Calculated properties

When the gas-phase reaction Si(nPr)Cl3 + HF → Si(nPr)FCl2 + HCl is calculated with ωB97M(2)//PBE0-D3(BJ) (remark: not checked against measurements; the barrier from the reactants' complex may be much higher), the enthalpy of activation at 298 K (one step, relative to separated reactants) is 120.8 kJ mol⁻¹.
We ran r²SCAN+rVV10 on ZrO₂ (polar orthorhombic Pca2₁) doped with Sr on 9.38% of the cation sublattice and charge-balanced by vacancies on 4.69% of O sites (zero stress, one Zr₂₉Sr₃O₆₁ special quasirandom structure (SQS)) and found that its average low-frequency dielectric constant at constant strain is 27.9, its low-frequency dielectric constant along [100], the long axis, at constant strain is 23.1, its static dielectric constant along b at fixed strain is 26.8 and its ε33^S (static, polar axis c) is 33.7.
When the gas-phase dissociative ionization e⁻ + BMe(NMe2) → B(NMe2)⁺ + CH3 + 2 e⁻ is calculated with r²SCAN-D4//ωB97X-D3(BJ) (remark: not checked against measurements), the 0 K thermochemical threshold energy is 11.11 eV.
We ran transition-state theory on PBE0-D3(BJ) on the gas-phase reaction Lu(NEt2)3 → LuH(NEt2)2 + EtN=CHMe (remark: not checked against measurements; the saddle lies below the separated products) and found that its log10 of the high-pressure-limit rate constant in s⁻¹ at 200 °C is 0.1, its log10 of the high-pressure-limit rate constant in s⁻¹ at 300 °C is 3.7 and its log10 of the high-pressure-limit rate constant in s⁻¹ at 400 °C is 6.1.
We ran r²SCAN + spin-orbit coupling on CaNiGa₂ (No. 63) (at the r2SCAN equilibrium geometry, lattice constants ordered a < c < b) and found that its G/A (ballistic) across (111) is 0.611 ×10¹⁵ S/m².
We ran r²SCAN+rVV10 on a C atom (bonded to 3 H and Al; one of 3 alike) of intact adsorbed AlMe3 on AlN(0001) with NH₃ adsorbed on a quarter of the first-layer Al atoms and NH₂ on all the others (areal coverage of 1.00 per square nanometer) (remark: the slab has an unscreened polarization field) and found that its d_min(C–H) is 1.09 angstrom, its longest C–H bond is 1.10 angstrom, its bond distance R(C–Al) is 1.99 angstrom and its vertical position with respect to the top non-H surface atom prior to adsorption is 2.8 angstrom.
We ran DFT (r2SCAN) on an Be atom inserted into amorphous SiO₂ (charge q = +1, EF − E_VBM = Eg/2, mean of the per-cell minimum-energy sites) (remark: not checked against measurements; a learned potential made the glass; charge or spin leaves the guest in some cells) and found that its E_sol (ref. bulk Be) is 1.28 eV and its formation energy with μ_Be set to the energy of an isolated Be atom is -2.52 eV.
When a bilayer van der Waals heterostructure of CdBr₂ on InSe with parallel AbbA BcA stacking (site letters run upward, cations lowercase and anions uppercase, layers constrained to equal in-plane lattice constants) is calculated with HSE06-D3(BJ) on r²SCAN+rVV10 geometries (remark: not checked against measurements), the out-of-plane potential difference (top minus bottom, in vacuum) is 68.7 mV.
When an Irᵢ center in gallium mononitride (lowest-energy structure taken separately for each charge) is calculated with DD-r²SCAN (remark: not checked against measurements), the P_min (q = +1, EF at VBM), lowest principal value of the elastic dipole tensor Pij (P > 0 for expansion) is 25.8 eV, the second-largest principal value of the elastic dipole tensor Pij at q = +1 with the Fermi level at the valence band edge (positive sign for expansion) is 26.9 eV and the largest eigenvalue of the defect force-dipole tensor at charge +1, with the Fermi level at the valence band edge (positive when the defect expands the lattice) is 33.0 eV.
We ran r²SCAN with HSE06 band edges on a Fe_Si center in alpha-trisilicon tetranitride (6c Wyckoff site, 4 N neighbors, mean distance 1.74 Å) (remark: not converged with the cell's size; less sure for a partly filled d or f shell; a charge may not be stable; the carriers may be the host's own; the host's gap may be too narrow; this method missed its lab check) and found that its (2+/1+) double donor level above the valence band is 0.05 eV and its (2+/1+) double donor level below the conduction band is 6.08 eV.
When an O atom (bonded to 3 In and 1 Zn at 2.03 to 2.24 Å) in amorphous InGaZnO4 (defect-free, quenched sample 5) is calculated with LAK on r²SCAN geometries (remark: such values missed their lab check; a learned potential made the glass), the ¹⁷O C_Q is 2.52 MHz.
We ran r²SCAN+rVV10 on zinc blende GaN with As on 8.33% of the anion sites (Ga₄₈N₄₄As₄ supercell, zero stress) and found that its mean atomic charge of Ga from Bader analysis is 1.58 e, its mean atomic charge of N from Bader analysis is -1.64 e and its mean atomic charge of As from Bader analysis is -0.96 e.
When a P_O center in monoclinic hafnium(IV) oxide (No. 14) (O site with Hf coordination number 3 and average bond distance 2.08 Å, supercell moment 0 μB for charge +3, 1 μB for charge +2, metastable atomic arrangement for charge +3) is calculated with DFT (r2SCAN) (remark: it has rearranged away from the named sites; one charge is never the lowest (negative U); one vibration describes it poorly; the host also self-traps holes; such barriers missed their lab check, and real ones can be far lower), the classical hole-capture energy barrier from the crossing of the configuration-coordinate curves, initial charge +2 is 0.06 eV and the Marcus hole-capture barrier, q = +2 is 0.04 eV.
When gaseous c-C4H3F5 (name: 1,1,2,2,3-pentafluorocyclobutane) is calculated with ωB97M-V//ωB97X-D3(BJ) (remark: the ion is at best metastable), the contribution of C 2p atomic orbitals to the molecular orbital holding the excess electron in the highly stretched anion is 58 %, the contribution of F 2p atomic orbitals to the molecular orbital holding the excess electron in the highly stretched anion is 28 %, the contribution of H 1s atomic orbitals to the molecular orbital holding the excess electron in the highly stretched anion is 8 % and the root-mean-square radius of the extra electron's orbital in the much stretched anion is 1.7 Å.
We ran DFT (r2SCAN) on O-deficient, Ga-doped monoclinic HfO₂ (P21/c), 18.8% of cation sites holding Ga and 4.69% of O sites empty for charge neutrality (zero stress, one Hf₂₆Ga₆O₆₁ special quasirandom structure (SQS)) (remark: not checked against measurements) and found that its short lattice constant of the pseudocubic cell is 5.103 angstrom, its length of the middle pseudocubic axis is 5.107 angstrom and its longest edge of the pseudocubic cell is 5.288 angstrom.
When CH₃C(CH₂)CH₂_ads → TMM_ads + H_ads on the (10-15) face of Ru (tmm: trimethylenemethane) is calculated with r²SCAN+rVV10//rev-vdW-DF2 (remark: not checked against measurements), the surface reaction energy ΔE, each adsorbate in its own cell is -0.31 eV.